Simulation summary

| Formula | System | Functional | Remark | Lowest principal static dielectric constant | Second-largest principal static dielectric constant | Maximum principal static relative permittivity |
|---|---|---|---|---|---|---|
| TiO2 (rutile) | (101) film strained 50% of the way to the lattice of RhO2, space group P21/c, the ideal rutile cell's axes, single domain at 0 K and fixed strain | LDA | the same calculation in r2SCAN+rVV10 missed its lab check; functionals disagree over twofold along one direction; undoped rutile TiO2 comes out much too soft | 152 | 181 | 273 |
| anatase TiO2 with 2 Mg for Ti and 2 O vacancies in 8 formula units | lowest arrangement found, stress-free, space group P21, the ideal anatase cell's axes a ≤ b, single domain at 0 K and fixed strain | LDA | the same calculation in r2SCAN+rVV10 missed its lab check; the anatase cell is probably only metastable; the anatase cell is partly reconstructed | 15.0 | 18.4 | 21.9 |